Computed values

SevenNet-0 (machine-learned potential) run on tetragonal PbTiO3 in P4mm (remark: doubtful: it relaxed to a cell whose proportions differ from the given one's by over 8%) finished: ΔE (vs. I4/m phase) = 5.65 meV per atom
CHGNet 0.3.0 (machine-learned potential) run on ordered SrZr0.5Ti0.5O3 in #99 finished: ΔE (vs. I4/m phase) = 28.20 meV per atom